Formula; Symmetry; Method; Result
AuBi3; P21/m; r2SCAN+rVV10; "number of 5d electrons per gold atom in filled states 9.6; normalized first moment of the occupied Au 5d projected density of states about E_F -5.05 eV; number of 6s electrons per bismuth atom in filled states 1.9; normalized first moment of the occupied Bi 6s projected density of states about E_F -10.95 eV; number of 6p electrons per bismuth atom in filled states 3.1; normalized first moment of the occupied Bi 6p projected density of states about E_F -2.96 eV"
Mg5InAl2; I4/mcm; DFT-r2SCAN; "number of 5s electrons per indium atom in filled states 1.7; normalized first moment of the occupied In 5s projected density of states about E_F -5.74 eV; number of 5p electrons per indium atom in filled states 3.5; normalized first moment of the occupied In 5p projected density of states about E_F -2.38 eV; number of 3p electrons per aluminum atom in filled states 3.2; normalized first moment of the occupied Al 3p projected density of states about E_F -2.67 eV"
La2MnZnC; P4/mmm; DFT-r2SCAN; "number of 5d electrons per lanthanum atom in filled states 2.4; normalized first moment of the occupied La 5d projected density of states about E_F -1.80 eV; number of 4f electrons per lanthanum atom in filled states 0.2; normalized first moment of the occupied La 4f projected density of states about E_F -1.43 eV; number of 3d electrons per manganese atom in filled states 5.5; normalized first moment of the occupied Mn 3d projected density of states about E_F -2.68 eV"
LiAcAsH; P4/nmm; DFT-r2SCAN; "number of 6d electrons per actinium atom in filled states 1.9; number of 5f electrons per actinium atom in filled states 0.4; barycentre of the filled part of the Ac 5f band referenced to the valence band edge E_v -2.54 eV; number of 4s electrons per arsenic atom in filled states 1.5; barycentre of the filled part of the As 4s band referenced to the valence band edge E_v -9.74 eV; number of 4p electrons per arsenic atom in filled states 4.1"
RhSnS4; C2/m; r2SCAN+rVV10; "number of 4d electrons per rhodium atom in filled states 7.7; normalized first moment of the occupied Rh 4d projected density of states about E_F -2.54 eV; number of 5s electrons per tin atom in filled states 1.2; normalized first moment of the occupied Sn 5s projected density of states about E_F -7.50 eV; number of 5p electrons per tin atom in filled states 2.0; number of 3p electrons per sulfur atom in filled states 4.4"
AgBiO2; P21/m; r2SCAN+rVV10; "number of 4d electrons per silver atom in filled states 9.7; barycentre of the filled part of the Ag 4d band referenced to the valence band edge E_v -2.78 eV; number of 6s electrons per bismuth atom in filled states 1.7; barycentre of the filled part of the Bi 6s band referenced to the valence band edge E_v -8.72 eV; number of 6p electrons per bismuth atom in filled states 1.5; barycentre of the filled part of the Bi 6p band referenced to the valence band edge E_v -3.84 eV"
Tl2CeUS4; P2/m; r2SCAN+rVV10; "number of 6s electrons per thallium atom in filled states 1.9; barycentre of the filled part of the Tl 6s band referenced to the valence band edge E_v -5.59 eV; number of 6p electrons per thallium atom in filled states 0.9; number of 5d electrons per cerium atom in filled states 1.7; number of 4f electrons per cerium atom in filled states 1.2; barycentre of the filled part of the Ce 4f band referenced to the valence band edge E_v -0.45 eV"
MgRuRhGe; F-43m; DFT-r2SCAN; "number of 4p electrons per germanium atom in filled states 2.9; normalized first moment of the occupied Ge 4p projected density of states about E_F -4.27 eV"
SrO; Pm-3m; DFT-r2SCAN; "number of 2p electrons per oxygen atom in filled states 5.4; barycentre of the filled part of the O 2p band referenced to the valence band edge E_v -1.19 eV"
Ce3EuO4Cl4; Pmm2; r2SCAN+U; "number of 5d electrons per cerium atom in filled states 1.2; normalized first moment of the occupied Ce 5d projected density of states about E_F -4.42 eV; number of 4f electrons per cerium atom in filled states 1.1; normalized first moment of the occupied Ce 4f projected density of states about E_F -0.66 eV; number of 5d electrons per europium atom in filled states 1.0; normalized first moment of the occupied Eu 5d projected density of states about E_F -4.23 eV"
LaNiZn; C2/m; DFT-r2SCAN; "number of 3d electrons per zinc atom in filled states 9.9; normalized first moment of the occupied Zn 3d projected density of states about E_F -7.28 eV"
LaMgPd4Ga2; R-3m; DFT-r2SCAN; "number of 5d electrons per lanthanum atom in filled states 2.0; normalized first moment of the occupied La 5d projected density of states about E_F -2.17 eV; number of 4f electrons per lanthanum atom in filled states 0.2; normalized first moment of the occupied La 4f projected density of states about E_F -1.99 eV; number of 4d electrons per palladium atom in filled states 9.4; normalized first moment of the occupied Pd 4d projected density of states about E_F -3.45 eV"
C4H10DyN3O12; P-1; r2SCAN+rVV10; "number of 5d electrons per dysprosium atom in filled states 1.2; barycentre of the filled part of the Dy 5d band referenced to the valence band edge E_v -4.40 eV; number of 2p electrons per carbon atom in filled states 2.3; barycentre of the filled part of the C 2p band referenced to the valence band edge E_v -5.51 eV; number of 2p electrons per oxygen atom in filled states 4.6; barycentre of the filled part of the O 2p band referenced to the valence band edge E_v -3.38 eV"
Ba2InPuO6; I4/m; r2SCAN+U; "number of 6d electrons per plutonium atom in filled states 1.7; barycentre of the filled part of the Pu 6d band referenced to the valence band edge E_v -2.94 eV; number of 5f electrons per plutonium atom in filled states 4.6; barycentre of the filled part of the Pu 5f band referenced to the valence band edge E_v -1.55 eV; number of 2p electrons per oxygen atom in filled states 4.9; barycentre of the filled part of the O 2p band referenced to the valence band edge E_v -1.96 eV"
Nb12Pt3In; Pmmm; DFT-r2SCAN; "number of 4d electrons per niobium atom in filled states 4.2; normalized first moment of the occupied Nb 4d projected density of states about E_F -2.22 eV; number of 5d electrons per platinum atom in filled states 8.7; normalized first moment of the occupied Pt 5d projected density of states about E_F -4.38 eV; number of 5s electrons per indium atom in filled states 1.0; normalized first moment of the occupied In 5s projected density of states about E_F -6.78 eV"
Ni3V2S8; Pbam; DFT-r2SCAN; "number of 3d electrons per nickel atom in filled states 8.6; barycentre of the filled part of the Ni 3d band referenced to the valence band edge E_v -2.22 eV; number of 3d electrons per vanadium atom in filled states 3.8; barycentre of the filled part of the V 3d band referenced to the valence band edge E_v -2.61 eV; number of 3p electrons per sulfur atom in filled states 4.4; barycentre of the filled part of the S 3p band referenced to the valence band edge E_v -3.45 eV"
Rh2PtSb; Immm; DFT-r2SCAN; "number of 4d electrons per rhodium atom in filled states 8.4; normalized first moment of the occupied Rh 4d projected density of states about E_F -2.62 eV; number of 5d electrons per platinum atom in filled states 9.1; normalized first moment of the occupied Pt 5d projected density of states about E_F -3.33 eV; number of 5s electrons per antimony atom in filled states 1.5; normalized first moment of the occupied Sb 5s projected density of states about E_F -10.90 eV"
NaPb2PuBr8; P-1; r2SCAN+U; "number of 6s electrons per lead atom in filled states 2.0; barycentre of the filled part of the Pb 6s band referenced to the valence band edge E_v -6.70 eV; number of 6p electrons per lead atom in filled states 1.3; number of 6d electrons per plutonium atom in filled states 1.8; number of 5f electrons per plutonium atom in filled states 5.2; barycentre of the filled part of the Pu 5f band referenced to the valence band edge E_v -0.57 eV"
HfNiRhAl; F-43m; DFT-r2SCAN; "number of 3p electrons per aluminum atom in filled states 2.4; normalized first moment of the occupied Al 3p projected density of states about E_F -3.53 eV"
matlockite-type SrBrF; P4/nmm; DFT-r2SCAN; "number of 4p electrons per bromine atom in filled states 5.7; barycentre of the filled part of the Br 4p band referenced to the valence band edge E_v -0.85 eV; number of 2p electrons per fluorine atom in filled states 5.8; barycentre of the filled part of the F 2p band referenced to the valence band edge E_v -3.20 eV"
Ca2IrZn3Ge4; P-4m2; DFT-r2SCAN; "number of 4p electrons per germanium atom in filled states 3.5; normalized first moment of the occupied Ge 4p projected density of states about E_F -3.47 eV"
C28H30O2S2; P-1; r2SCAN+rVV10; "number of 3p electrons per sulfur atom in filled states 3.8; barycentre of the filled part of the S 3p band referenced to the valence band edge E_v -4.33 eV"
ZrTi3Se6; R-3; DFT-r2SCAN; "number of 4d electrons per zirconium atom in filled states 2.8; number of 3d electrons per titanium atom in filled states 2.8; normalized first moment of the occupied Ti 3d projected density of states about E_F -2.64 eV; number of 4p electrons per selenium atom in filled states 4.6; normalized first moment of the occupied Se 4p projected density of states about E_F -3.89 eV"
SrAg2MgF6; P21/c; DFT-r2SCAN; "number of 4d electrons per silver atom in filled states 10; barycentre of the filled part of the Ag 4d band referenced to the valence band edge E_v -0.74 eV; number of 2p electrons per fluorine atom in filled states 5.8; barycentre of the filled part of the F 2p band referenced to the valence band edge E_v -3.38 eV"
CaMn2As2; P-3m1; DFT-r2SCAN; "number of 3d electrons per manganese atom in filled states 5.5; barycentre of the filled part of the Mn 3d band referenced to the valence band edge E_v -3.61 eV; number of 4s electrons per arsenic atom in filled states 1.7; barycentre of the filled part of the As 4s band referenced to the valence band edge E_v -11.28 eV; number of 4p electrons per arsenic atom in filled states 4.6; barycentre of the filled part of the As 4p band referenced to the valence band edge E_v -3.12 eV"
InGaF4; Cmcm; DFT-r2SCAN; "number of 5s electrons per indium atom in filled states 1.8; barycentre of the filled part of the In 5s band referenced to the valence band edge E_v -1.42 eV; number of 5p electrons per indium atom in filled states 0.4; barycentre of the filled part of the In 5p band referenced to the valence band edge E_v -4.07 eV; number of 4s electrons per gallium atom in filled states 0.4; barycentre of the filled part of the Ga 4s band referenced to the valence band edge E_v -8.20 eV"
CsPbYBr6; P312; r2SCAN+rVV10; "number of 4p electrons per bromine atom in filled states 5.5; barycentre of the filled part of the Br 4p band referenced to the valence band edge E_v -1.46 eV"
MgZrPd2Ag2In2; P-4m2; DFT-r2SCAN; "number of 5s electrons per indium atom in filled states 1.3; normalized first moment of the occupied In 5s projected density of states about E_F -6.29 eV; number of 5p electrons per indium atom in filled states 2.8; normalized first moment of the occupied In 5p projected density of states about E_F -2.92 eV"
Mg2RuH4; Cmcm; DFT-r2SCAN; "number of 4d electrons per ruthenium atom in filled states 7.9; barycentre of the filled part of the Ru 4d band referenced to the valence band edge E_v -2.39 eV; number of 1s electrons per hydrogen atom in filled states 1.3; barycentre of the filled part of the H 1s band referenced to the valence band edge E_v -5.20 eV"
WRh4Pt4; P1; DFT-r2SCAN; "number of 5d electrons per tungsten atom in filled states 4.7; normalized first moment of the occupied W 5d projected density of states about E_F -3.63 eV; number of 4d electrons per rhodium atom in filled states 8.2; normalized first moment of the occupied Rh 4d projected density of states about E_F -2.88 eV; number of 5d electrons per platinum atom in filled states 8.8; normalized first moment of the occupied Pt 5d projected density of states about E_F -3.93 eV"
Cu6Zn3Ga2; C2/m; DFT-r2SCAN; "number of 4p electrons per gallium atom in filled states 3.1; normalized first moment of the occupied Ga 4p projected density of states about E_F -3.86 eV"
La2Co3ZnGe4; P-4m2; DFT-r2SCAN; "number of 5d electrons per lanthanum atom in filled states 2.3; normalized first moment of the occupied La 5d projected density of states about E_F -2.75 eV; number of 4f electrons per lanthanum atom in filled states 0.2; normalized first moment of the occupied La 4f projected density of states about E_F -1.61 eV; number of 3d electrons per cobalt atom in filled states 7.9; normalized first moment of the occupied Co 3d projected density of states about E_F -1.66 eV"